Simulation summary

Q: What does r2SCAN give for C(As) in AlAs (q = -1)?
A: The isotropic on-site force constant of C is 14.9 eV/Å².

Q: What does PBEsol give for C(O) in alpha-Al₂O₃ (R3̄c, rhombohedral) (q = +4, off-site relaxation to a geometry resembling C_i + neighboring vacancy)?
A: The C self-force constant along the softest principal axis is 10.0 eV/Å², the middle eigenvalue of the on-site force-constant matrix of C is 39.5 eV/Å² and the largest eigenvalue of the on-site force-constant matrix of C is 44.4 eV/Å².

Task: estimate the PBEsol result for C(P) in InP (q = -1).
Answer: isotropic on-site force constant of C 12.4 eV/Å²

Q: What does r2SCAN give for C on As's site in zinc-blende InAs (F-43m) (charge -1) (remark: the host's gap nearly or wholly closes in this functional)?
A: The isotropic on-site force constant of C is 11.8 eV/Å².

Q: What does PBEsol give for C(P) in zinc-blende BP (q = -1) (remark: from a small supercell, whose images affect the defect strongly)?
A: The isotropic on-site force constant of C is 20.7 eV/Å².

Task: estimate the r2SCAN result for C(Al) in AlN (uncharged, unpaired electrons: 1, C shifted off its ideal site).
Answer: C self-force constant along the softest principal axis 2.7 eV/Å², middle eigenvalue of the on-site force-constant matrix of C 30.6 eV/Å² and largest eigenvalue of the on-site force-constant matrix of C 31.9 eV/Å²

Task: estimate the PBEsol result for C on Zn's site in wurtzite ZnO (P63mc) (charge +2, C relaxed off the site) (remark: rough, as an atom is too loosely held to be harmonic).
Answer: C self-force constant along the softest principal axis 17.6 eV/Å², middle eigenvalue of the on-site force-constant matrix of C 57.7 eV/Å² and largest eigenvalue of the on-site force-constant matrix of C 59.3 eV/Å²

Q: What does HSE06 give for Cᵢ in Si (charge state +1, 1 unpaired electron) (remark: from a small supercell, whose images affect the defect strongly)?
A: The C self-force constant along the softest principal axis is 3.9 eV/Å², the middle eigenvalue of the on-site force-constant matrix of C is 26.6 eV/Å² and the largest eigenvalue of the on-site force-constant matrix of C is 26.9 eV/Å².

Task: estimate the r2SCAN result for C(O) in tetragonal GeO₂ (electrically neutral).
Answer: C self-force constant along the softest principal axis 9.8 eV/Å², middle eigenvalue of the on-site force-constant matrix of C 22.4 eV/Å² and largest eigenvalue of the on-site force-constant matrix of C 35.7 eV/Å²

Q: What does HSE06 give for C(Ga) in GaAs (q = -1) (remark: from a small supercell, whose images affect the defect strongly; the force constants are rough)?
A: The isotropic on-site force constant of C is 8.8 eV/Å².